| Crystal | Space group | System | Method | Remark | Result |
|---|---|---|---|---|---|
| dhcp Pd | P63/mmc, #194 | uniaxial strain ε = +0.8% along [11-20] | HSE12s | - | density of electronic states g(E) within roughly 0.2 eV on either side of the Fermi level 1.094 states/eV per atom; avg. Fermi velocity v_F 4.132 10⁵ m/s; E_strained − E_unstrained -16.71 meV/atom; σ_uniaxial (tensile > 0) -4.867 GPa |
| YNi3ZnAl intermetallic | P2/m, #10 | - | r2SCAN | - | density of electronic states g(E) within roughly 0.2 eV on either side of the Fermi level 0.647 states/eV per atom; Drude ħω_p (rms average over x, y and z) 4.824 eV; orientation-averaged ρλ product 11.09 10⁻¹⁶ Ω m² |
| Bi1 In2 Pt4 Sb1 Ti4 | I-4, #82 | - | r2SCAN | - | volume 20.1 Å3/atom |
| MgCd4Se5 | R3m | +1.2% biaxial strain in the (0001) plane | PET-OMAD-S (machine-learned potential) | - | frequency of the lowest Γ-point optical mode (negative values denote imaginary frequencies) 23.61 cm^-1 |
| potassium lithium fluoride (KLi2F3) | Immm, #71 | - | r2SCAN | - | volume 11.3 Å3/atom |
| La2AuAg3 intermetallic | Pmm2, #25 | at a pressure of 1 GPa | r2SCAN | without LO-TO splitting | highest phonon wavenumber at q = 0 (without LO–TO splitting) 162 cm^-1 |
| ordered InP0.25As0.5Sb0.25 | P-4m2, #115 | - | HSE06 | - | volume 29.3 Å3/atom |
| ordered Hf0.25Zr0.75O2 | C222, #21 | - | PET-MAD-S 1.6 (machine-learned potential) | - | volume 14.3 Å3/atom |